Calculated properties

monoclinic Sc2 Ti1 [C2/m, no. 12]
functional: r²SCAN
largest local spin moment inside an integration sphere: 1.22 Bohr magnetons

C12H11N3O2 [P-1]
functional: r2SCAN+rVV10
⟨q_Bader⟩(C): 0.26 e
⟨q_Bader⟩(H): 0.11 e
⟨q_Bader⟩(O): -1.02 e
⟨q_Bader⟩(N): -0.76 e

orthorhombic Ac2 Ce1 Cu1 S5 [Cmc21, no. 36]
functional: r²SCAN
saturation magnetization: 0.052 T
P(EF): 84 %

cubic Ag3 F12 Pb4 [Im-3, no. 204]
functional: r²SCAN
calculated Eg (insulating spin channel): 3.49 eV

La8Ga2Ti2O19 [Pm]
functional: HSE06
calculated energy gap: 3.96 eV

CuSeF6 [P-1]
functional: r2SCAN+U
principal EFG component Vzz at the Cu site: 29.4 ×10²¹ V/m²
(Vxx − Vyy)/Vzz at the Cu site: 0.06
magnitude of CQ(Cu): 156 MHz
highest NQR transition frequency for Cu: 78.3 MHz
principal EFG component Vzz at the Se site: 6.27 ×10²¹ V/m²
(Vxx − Vyy)/Vzz at the Se site: 0.12

orthorhombic Co1 Hf1 Si1 [Cmcm, no. 63]
functional: r²SCAN
free-carrier plasma frequency: 4.15 eV
RMS Fermi velocity: 5.01 ×10⁵ m/s
bulk resistivity × electron mean free path: 14.7 ×10⁻¹⁶ Ω m²
ħω_p,min: 2.61 eV
largest intraband plasma frequency: 5.61 eV
electrical resistivity times electron mean free path (ρ·λ) for transport along the best axis: 8.22 ×10⁻¹⁶ Ω m²

rhombohedral Ag2 Br6 Ca1 Sn1 [R-3, no. 148]
functional: r2SCAN+rVV10
closest Ag–Br contact distance: 2.83 angstrom
closest Ca–Br contact distance: 2.89 angstrom
closest Sn–Br contact distance: 2.97 angstrom

orthorhombic Cs2 Mg1 Sb2 Sr1 [Ibam, no. 72]
functional: r2SCAN+rVV10
calculated min. direct gap: 1.70 eV
calculated SOC-corrected band gap: 1.52 eV

SrRhGa4 [Cmcm]
functional: r²SCAN
free-carrier plasma frequency: 4.64 eV
RMS Fermi velocity: 6.35 ×10⁵ m/s
bulk resistivity × electron mean free path: 15.4 ×10⁻¹⁶ Ω m²
ħω_p,min: 3.84 eV
largest intraband plasma frequency: 5.68 eV
electrical resistivity times electron mean free path (ρ·λ) for transport along the best axis: 10.2 ×10⁻¹⁶ Ω m²

Ce2SiO4Se [Pbcm]
functional: r2SCAN+U
electron density-of-states effective mass: 14 m₀
effective conduction band density of states (300 K): 1.4e+21 cm⁻³
energy separation to the next conduction band of the same spin: 0.00 eV
E_CBM(opposite spin) − E_CBM: 0.79 eV
mh*: 20 m₀
valence-band density-of-states effective mass: 6.3 m₀

tetragonal Cu1 Ni4 Zn5 [P4/mmm, no. 123]
functional: r²SCAN
enthalpy of formation: -0.22 eV per atom

tetragonal Ir2 Mn1 Ru1 [I4/mmm, no. 139]
functional: r²SCAN
density of states at the Fermi level: 0.76 per eV per atom

tetragonal Ca2 Ir1 Rh3 Sn4 [P-4m2, no. 115]
functional: r²SCAN
ε2 at 3 eV excluding the intraband (Drude) term: 7.3
ε2 at 5 eV excluding the intraband (Drude) term: 5.9

monoclinic Na3 Pu2 Sc1 Se6 [C2/m, no. 12]
functional: r2SCAN+rVV10
closest Sc–Se contact distance: 2.75 angstrom
closest Pu–Se contact distance: 2.91 angstrom
closest Na–Se contact distance: 2.96 angstrom

rhombohedral Ba2 Mg15 Zn2 [R-3m, no. 166]
functional: r²SCAN
bulk elastic modulus: 33 GPa

monoclinic Cl6 Pa1 Sr1 [C2/m, no. 12]
functional: HSE06
calculated min. direct gap: 3.31 eV

tetragonal Mo3 Ni1 Rh4 [I4/mmm, no. 139]
functional: r²SCAN
color coordinate L*: 86
CIELAB a*: 0.00
CIELAB b*: -1
chroma in the CIE L*a*b* colour space: 1

hexagonal P1 Pd1 Sr1 [P63/mmc, no. 194]
functional: r²SCAN
mean Bader basin volume V_Bader of Sr: 18.5 Å^3
mean Bader basin volume V_Bader of Pd: 23.1 Å^3
mean Bader basin volume V_Bader of P: 24.5 Å^3

trigonal Cs2 Gd1 Tb1 Te4 [P-3m1, no. 164]
functional: r2SCAN+rVV10
effective mass of electrons in the (001) plane: 0.50 m₀
effective electron mass in the c direction: 0.62 m₀

monoclinic Mo2 Rh1 Ti8 [C2/m, no. 12]
functional: r²SCAN
enthalpy of formation: -0.20 eV per atom

monoclinic Al3 La2 Rh2 [C2/m, no. 12]
functional: r²SCAN
450 nm reflectance: 49 %
550 nm reflectance: 52 %
633 nm reflectance: 56 %
650 nm reflectance: 57 %

monoclinic Gd1 H4 N1 O12 P4 [C2/c, no. 15]
functional: r²SCAN
mh* (8° from c): 5.6 m₀
mh* (8° from a*): 15 m₀
hole effective mass along the b axis: 43 m₀

hexagonal Al5 Ca4 Sn1 Sr1 [P-6m2, no. 187]
functional: r²SCAN
ε2 at 3 eV excluding the intraband (Drude) term: 12
ε2 at 5 eV excluding the intraband (Drude) term: 4.7